Calculated properties

Task: estimate the transition-state theory on HSE06-D3(BJ)//r2SCAN+rVV10 with a ωB97M-V cluster correction result for the etch step (*Si)SiH2(OH) + HCl(g) → *SiH + SiH2Cl(OH)(g) (HCl breaking the last Si-Si back bond) on hydrogen-terminated silicon (111) with one Si-H bond per top-layer atom (1.15 nm² cell) (remark: r2SCAN+rVV10 missed its lab check on barriers).
Answer: log10 of the forward rate per vacant site (s⁻¹) from the gas at a reactant partial pressure of 1 Torr and 25 °C -19.8, log10 of the forward rate per vacant site (s⁻¹) from the gas at a reactant partial pressure of 1 Torr and 250 °C -10.4, log10 of the forward rate per vacant site (s⁻¹) from the gas at a reactant partial pressure of 1 Torr and 600 °C -5.3, log10 k (k in s⁻¹, reaction from the adsorbed state, 25 °C) -14.7, log10 k (k in s⁻¹, reaction from the adsorbed state, 250 °C) -3.4 and log10 k (k in s⁻¹, reaction from the adsorbed state, 600 °C) 2.6

Task: estimate the transition-state theory on HSE06-D3(BJ)//r2SCAN+rVV10 result for the reaction O-Mo(NtBu)2(NMe2)* + NH3 → O-Mo(NtBu)2(NH2)* + HNMe2 (co-reactant's ligand exchange; following O-H* + Mo(NtBu)2(NMe2)2 → O-Mo(NtBu)2(NMe2)* + HNMe2; the grafted Mo is bonded to one O of the surface) on α-cristobalite SiO₂(101) surface with a single-silanol density of 4.9 nm⁻² (1.63 nm² cell) (remark: r2SCAN+rVV10 missed its lab check on barriers; a higher saddle may lie on the way; a lower path may exist).
Answer: log10 of the rate in s⁻¹ per unoccupied site for gas-phase reactant at 1 Torr crossing the barrier at 100 °C -5.2, log10 of the rate in s⁻¹ per unoccupied site for gas-phase reactant at 1 Torr crossing the barrier at 200 °C -3.7, log10 of the rate in s⁻¹ per unoccupied site for gas-phase reactant at 1 Torr crossing the barrier at 300 °C -2.7, log10 of the rate in s⁻¹ per unoccupied site for gas-phase reactant at 1 Torr crossing the barrier at 400 °C -2.0, log10 of the surface reaction rate constant in s⁻¹, starting from the adsorbed state, at 100 °C -2.9 and log10 of the surface reaction rate constant in s⁻¹, starting from the adsorbed state, at 200 °C 0.2

Task: estimate the transition-state theory on ωB97M-V//r2SCAN+rVV10 result for the reaction C2H4(g) → C2H4* (addition to dangling bonds; one C atom bonds to each site) at the two atoms of one dimer (bare Ge and bare Ge) on otherwise Cl-terminated Si(001)-(2×1) (2.36 nm² cell) (remark: r2SCAN+rVV10 missed its lab check on barriers).
Answer: log10 of the rate in s⁻¹ per unoccupied site for gas-phase reactant at 1 Torr crossing the barrier at 400 °C 4.8, log10 of the rate in s⁻¹ per unoccupied site for gas-phase reactant at 1 Torr crossing the barrier at 600 °C 4.1, log10 of the rate in s⁻¹ per unoccupied site for gas-phase reactant at 1 Torr crossing the barrier at 800 °C 3.7, log10 of the rate in s⁻¹ per unoccupied site for gas-phase reactant at 1 Torr crossing the barrier at 1000 °C 3.5, log10 of the surface reaction rate constant in s⁻¹, starting from the adsorbed state, at 400 °C 8.6 and log10 of the surface reaction rate constant in s⁻¹, starting from the adsorbed state, at 600 °C 9.5